Simulation summary

Ni deposition on an Ni(111) substrate by thermal ALD with sequential exposures to NiCl<sub>2</sub> and then B<sub>2</sub>H<sub>6</sub>, doses: 10 Pa for 2 s then 100 Pa for 10 s, with 5 s purges; a mean-field microkinetic model on RPBE//rev-vdW-DF2 (worse than guessing on published processes) (remark: this model missed its lab check; growth may be false or begin too cold, as the functionals may put it too far downhill; saturation is unsure, as dense layers rebuild the surface; unlimited, CVD-like growth from an endless supply of gas; growth counts as unlimited only by its amount, and may be saturated); net Ni atom uptake per ALD cycle at 100 °C: 35 atoms/nm²; net Ni atom uptake per ALD cycle at 200 °C: 36 atoms/nm²; net Ni atom uptake per ALD cycle at 300 °C: 38 atoms/nm²; net Ni atom uptake per ALD cycle at 400 °C: 38 atoms/nm²